Computed values

At the r2SCAN meta-GGA level, the (103) surface of Zr15GeO32 (I-42m) shows a surface energy γ of 1.4 J/m^2.
At the r²SCAN+rVV10 level, ordered In$_{0.5}$Al$_{0.5}$N (P3m1) shows a ΔE$_f$ of -0.8 eV atom⁻¹.